Simulation summary

Task: estimate the r2SCAN result for Ti₂Rh₄SiGe (space group No. 65) (+1.5% (001) biaxial strain).
Answer: density of states within about 0.2 eV of the Fermi energy 0.349 states/eV per atom, strain energy 9.236 meV atom⁻¹ and direction-averaged in-plane stress σ_ip (positive for tension) 6.962 GPa

Task: estimate the rev-vdW-DF2 result for YC (yttrium monocarbide) (space group No. 166).
Answer: density of states within about 0.2 eV of the Fermi energy 0.520 states/eV per atom and ⟨v_F⟩ 3.275 10⁵ m/s

Task: estimate the r²SCAN+SOC result for ZrTaRu2 (space group P4/mmm).
Answer: density of states within about 0.2 eV of the Fermi energy 0.781 states/eV per atom and ⟨v_F⟩ 3.867 10⁵ m/s

Q: What does WC+SOC give for ScPt₂In (space group No. 123)?
A: The density of states within about 0.2 eV of the Fermi energy is 0.466 states/eV per atom.